Computed values

compound & space group & method & crystal density [g/cm^3] & energy above the convex hull of competing phases [meV atom⁻¹] & cohesive energy Ec [eV/atom] & Fermi-level density of states [per eV per atom] \\
\hline
O4Ti3 & I4/mmm & DFT-r2SCAN & 4.97 & 40 & 6.65 & 0.30 \\